DFT results

| Crystal | Space group | System | Functional | ¹²¹Sb nuclear quadrupole coupling constant [MHz] | EFG asymmetry parameter η | Atomic spin population (Voronoi partitioning) [electrons] | PAW-sphere s spin population of the atom [electrons] | l = 1 component of the spin population in the atom's PAW sphere [electrons] | d-projected spin magnetization within the atom's PAW sphere [electrons] |
|---|---|---|---|---|---|---|---|---|---|
| diamond-cubic Ge | Fd-3m | Sb–vacancy pair (Sb_Ge–V_Ge), at the measured lattice, charge 0, spin 1/2, about Cs symmetry, nucleus: Sb with 3 Ge at 2.64 to 2.66 Å, part of the defect, 3.56 Å from the atom with the most spin | DFT-HSE06 | 205 | 0.24 | 0.017 | 0.007 | -0.001 | 0.003 |